Computed values

At the HSE06 hybrid DFT level, CaCu$_2$Se$_2$ (space group #164) shows a density of 5.418 g/cm³, a mean distance to the nearest neighbour of 2.593 Å, a lattice constant a of 4.114 Å, a lattice constant c of 6.797 Å and a mean distance from the Se site to its 4 nearest neighbours of 2.514 Å.
At the r2SCAN meta-GGA level, BaSrSc$_4$O$_8$ (space group #162) (remark: doubtful) shows a hole mass (harmonic mean over directions) of 3.037 m_e.
At the MACE-MPA-0 (machine-learned potential) level, MnTe (space group F-43m) (-1.5% biaxial strain in the (111) plane) shows an energy relative to the unstrained cell of 2.836 meV/atom and a mean in-plane stress, positive in tension of -0.916 GPa.
At the r²SCAN+SOC level, Ba$_4$Pt$_2$AuZn (space group #187) shows a density of states within about 0.2 eV of the Fermi level of 0.696 states/eV per atom.